1. Ag1 Zr3 [#221], -1% biaxial strain parallel to (001): AM05 lowest optical phonon at the zone centre (negative if imaginary) 116.5 cm⁻¹
2. SnSi7C8 [R3m], +0.5% biaxial strain in the (0001) plane: DFT (PBE) volume 11.3 Å³/atom
3. N2 Nb1 Ta1 [#156]: MACE-MPA-0 (machine-learned potential) (remark: without LO-TO splitting) highest zone-center phonon 480 cm-1
4. Ga1 In3 P1 Sb3 [#25], uniaxially strained by +1.2% along [001]: r2SCAN+rVV10 volume 30.8 Å³/atom
5. Ag1 Au1 Sn8 [#21]: LAK calculated band gap 0.00 eV
6. monoclinic digallium trisulfide: DFT (PBE) calculated smallest direct gap 1.678 eV [measured: band gap 3.4 eV]
7. Pb1 S1 Se1 Zn1 [#156], uniaxially strained by +1.5% along [1-100]: PBE+D3(BJ) energy relative to the unstrained cell 1.133 meV/atom, uniaxial stress, positive in tension 0.962 GPa
8. Pb2 Se1 Te1 [#99], uniaxially strained by -0.5% along [001]: MACE-MPA-0 (machine-learned potential) volume 33.2 Å³/atom